## Al(CH3)2Br adsorbed on Al-terminated D023-ZrAl3(110)
RPBE//rev-vdW-DF2 results
remark: the same calculation in rev-vdW-DF2 missed its lab check; some starts fell apart, so it may be short-lived
E_ads (negative if bound): -0.64 eV
E_f (vs. Al(s), HBr(g), CH4(g), H2(g)): -0.39 eV